Computed values

crystal & space group & functional & remark & energy of formation [eV per atom] \\
\hline
CaPdAg & Imma, #74 & GGA-PBEsol & - & -0.51 \\
inverse perovskite Er3InN & - & GGA-PBEsol & doubtful & -1.06 \\
GaSiO3 & P-31m, #162 & r2SCAN+D4 & - & -2.50 \\
ZrCo2Zn & Fm-3m, #225 & r²SCAN & - & -0.19 \\
LaInCu2O4 & P-3m1 & r2SCAN+rVV10 & doubtful: it includes the strain energy of another functional's geometry & -1.87 \\
ScSb2S4Br & C2/m, #12 & GGA-PBEsol & doubtful: it relaxed to a cell whose proportions differ from the given one's by over 8% & -0.91 \\
Ba2Ir2RhAuB4 & C222, #21 & PET-OMat-S (machine-learned potential) & - & -0.29 \\
SnPb2SiO8 & Cmmm, #65 & r²SCAN & - & -1.55 \\